Simulation summary

h-BN in P6$_3$/mmc, #194, Si$_{\mathrm{B}}$-Mg$_{\mathrm{B}}$, 0 charge state, lattice parameters fixed at experimental values by r²SCAN (remark: such values missed their lab check, which had only other elements) -> initial-state B 1s core-level binding energy shift relative to the pristine crystal for an atom 2.2 Å from the defect center -0.57 eV, initial-state B 1s core-level binding energy shift relative to the pristine crystal for an atom 2.3 Å from the defect center -0.87 eV, initial-state ΔE$_B$(B 1s) w.r.t. perfect crystal (avg. of 2 atoms at r = 3.3 Å from defect center, lower-valued of 2 site types at this r) 0.15 eV, B 1s BE(defective) − BE(pristine), initial state only, single atom, higher-valued of 2 kinds of site at 3.3 Å from the defect centre 0.92 eV, initial-state ΔE$_B$(B 1s) w.r.t. perfect crystal (avg. of 2 atoms at r = 3.4 Å from defect center, lower-valued of 2 site types at this r) -0.98 eV, B 1s BE(defective) − BE(pristine), initial state only, single atom, higher-valued of 2 kinds of site at 3.4 Å from the defect centre 0.54 eV